First-principles data

With the spin-polarised Bethe-Salpeter equation (on G0W0's levels from HSE06), we obtain for triclinic NiAsO3 in P1 a lowest d-d exciton energy (BSE) of 0.36 eV.